Calculated properties

[DFT (r2SCAN)] La4Y3In4 (Immm): field gradient Vzz (La) = -18.7 ×10²¹ V/m², field gradient's asymmetry (La) = 0.23, quadrupole coupling size (La) = 93.3 MHz, highest NQR line (La) = 19.9 MHz
[DFT (r2SCAN)] Ca2MgPd3 (R-3m): field gradient Vzz (Ca) = 0.00 ×10²¹ V/m², field gradient Vzz (Mg) = -2.10 ×10²¹ V/m², field gradient's asymmetry (Mg) = 0.00, quadrupole coupling size (Mg) = 10.1 MHz, highest NQR line (Mg) = 3.03 MHz, field gradient Vzz (Pd) = 11.9 ×10²¹ V/m²
[DFT (r2SCAN)] Eu3Ir4Ge4 (I-43m): field gradient Vzz (Eu) = -31.9 ×10²¹ V/m², field gradient's asymmetry (Eu) = 0.00, quadrupole coupling size (Eu) = 696 MHz, highest NQR line (Eu) = 209 MHz, field gradient Vzz (Ge) = -12.0 ×10²¹ V/m², field gradient's asymmetry (Ge) = 0.00
[r2SCAN+U] Sr2NiTeO6 (I4/m): field gradient Vzz (Sr) = -4.26 ×10²¹ V/m², field gradient's asymmetry (Sr) = 0.00, quadrupole coupling size (Sr) = 31.4 MHz, highest NQR line (Sr) = 5.24 MHz, field gradient Vzz (Ni) = 1.40 ×10²¹ V/m², field gradient's asymmetry (Ni) = 0.00
[DFT (r2SCAN)] HoNi2B2 (C2/c): field gradient Vzz (Ni) = -2.47 ×10²¹ V/m², field gradient's asymmetry (Ni) = 0.88, quadrupole coupling size (Ni) = 9.68 MHz, highest NQR line (Ni) = 5.42 MHz, field gradient Vzz (B) = 0.84 ×10²¹ V/m², field gradient's asymmetry (B) = 0.58
[DFT (r2SCAN)] Ti6RuSi2 (P-62m): field gradient Vzz (Ru) = 12.3 ×10²¹ V/m², field gradient's asymmetry (Ru) = 0.04, quadrupole coupling size (Ru) = 137 MHz, highest NQR line (Ru) = 41.0 MHz, field gradient Vzz (Si) = 4.96 ×10²¹ V/m², field gradient's asymmetry (Si) = 0.01
[r2SCAN+rVV10] Na3PaI6Br2 (C2/m): field gradient Vzz (Pa) = 6.25 ×10²¹ V/m², field gradient's asymmetry (Pa) = 0.07, field gradient Vzz (Br) = -6.63 ×10²¹ V/m², field gradient's asymmetry (Br) = 0.75, quadrupole coupling size (Br) = 49.5 MHz, highest NQR line (Br) = 27.0 MHz
[r2SCAN+rVV10] Rb2LiTaTe4 (Fddd): field gradient Vzz (Te) = 1.60 ×10²¹ V/m², field gradient's asymmetry (Te) = 0.80
[r2SCAN+rVV10] RbAcVS4 (P21/m): field gradient Vzz (V) = -8.43 ×10²¹ V/m², field gradient's asymmetry (V) = 0.27, quadrupole coupling size (V) = 10.6 MHz, highest NQR line (V) = 2.25 MHz
[r2SCAN+rVV10] BaSrCaBr6 (P-31c): field gradient Vzz (Ba) = 2.00 ×10²¹ V/m², field gradient's asymmetry (Ba) = 0.00, quadrupole coupling size (Ba) = 11.4 MHz, highest NQR line (Ba) = 5.71 MHz, field gradient Vzz (Sr) = 1.18 ×10²¹ V/m², field gradient's asymmetry (Sr) = 0.00
[r2SCAN+rVV10] RbSrPS4 (P21/m): field gradient Vzz (Rb) = -2.69 ×10²¹ V/m², field gradient's asymmetry (Rb) = 0.88, quadrupole coupling size (Rb) = 8.67 MHz, highest NQR line (Rb) = 4.86 MHz, field gradient Vzz (Sr) = -3.79 ×10²¹ V/m², field gradient's asymmetry (Sr) = 0.53
[r2SCAN+U] Sr2YWO6 (C2/m): field gradient Vzz (W) = 9.68 ×10²¹ V/m², field gradient's asymmetry (W) = 0.37